Computed values

hexagonal Be(0001)/cubic GaAs(110) stack by r²SCAN+rVV10 with HSE06 band edges (remark: this method failed a lab check: a barrier's change between two metals on one substrate) => Schottky barrier Φ_n 0.355 eV, Schottky barrier Φ_p 0.951 eV; vs measured: Be on GaAs: Schottky barrier for electrons 0.81 eV (298 K, vacuum-cleaved surface, photoresponse)
1L MoSe2 supported on Pb(111) by r²SCAN+rVV10 with HSE06 band edges (remark: this method failed a lab check: a barrier's change between two contacts, against spectra) => Schottky barrier Φ_n 0.452 eV, Schottky barrier Φ_p 1.35 eV